Simulation summary

Task: estimate the DFT (PBE) result for ZrWO5 in I4mm (at 15 GPa).
Answer: calculated direct band gap 1.792 eV